First-principles data

* β-gallium(III) oxide, Zn$_{\mathrm{i}}$ defect, net charge +2 e: r²SCAN distance between Zn and its nearest O neighbour 1.84 Å, radial force constant of the shortest Zn–O pair 14.9 eV/Å², Zn–O distance (2nd to 3rd nearest O atoms) 1.92 Å, Zn–O stretching force constant for the 2nd to 3rd nearest O atoms 8.7 eV/Å², d(Zn–O) for the 4th nearest O atom 2.22 Å, bond-stretching force constant k between Zn and its 4th closest O atom 1.0 eV/Å²